DFT results

amorphous oxide with a metal composition of In:Ga:Zn = 1:2:1, Ga atom (bonded to 4 O; 3.14 Å from the defect) at interstitial H (charge +1; as a hydroxyl; nearest metals Zn at 2.4 Å, Zn at 2.5 Å, Zn at 2.7 Å, Ga at 3.1 Å and Ga at 3.1 Å) by LAK on r2SCAN geometries (remark: such values missed their lab check; a learned potential made the glass) → ⁷¹Ga quadrupole coupling constant (C_Q) 35.0 MHz
amorphous InGaZnO4, Ga atom (bonded to 4 O; 3.83 Å from the defect) at interstitial H (charge -1; as a hydroxyl; nearest metals Zn at 2.5 Å, Zn at 2.6 Å, In at 2.6 Å, In at 2.8 Å and Ga at 2.9 Å) by DFT (r2SCAN) (remark: such values missed their lab check; a learned potential made the glass; metals trap two of the electrons, and in HSE06 such forms are almost never as stable as charge +1; includes a lasting rearrangement of the glass) → ⁷¹Ga quadrupole coupling constant (C_Q) -16.7 MHz, asymmetry parameter of the nuclear quadrupole interaction 0.78
amorphous In-Ga oxide (In:Ga = 1:5), Ga atom (bonded to 5 O; 3.82 Å from the defect) at interstitial H (charge -1; as H on metal; nearest metals Ga at 1.6 Å, Ga at 2.6 Å, Ga at 3.1 Å, Ga at 3.2 Å and Ga at 3.3 Å) by HSE06 on r2SCAN geometries (remark: such values missed their lab check; a learned potential made the glass; usually not the lowest form at this charge) → ⁷¹Ga quadrupole coupling constant (C_Q) 12.3 MHz
amorphous oxide with a metal composition of In:Ga:Zn = 2:1:2, Ga atom (bonded to 4 O; 3.14 Å from the defect) at an O vacancy (charge +2; the missing O was bonded to 2 In and 1 Zn; nearest metals In at 2.3 Å, In at 2.4 Å, Zn at 2.8 Å, In at 2.8 Å and In at 3.1 Å) by DFT (r2SCAN) (remark: such values missed their lab check; a learned potential made the glass) → ⁷¹Ga quadrupole coupling constant (C_Q) -9.8 MHz, asymmetry parameter of the nuclear quadrupole interaction 0.40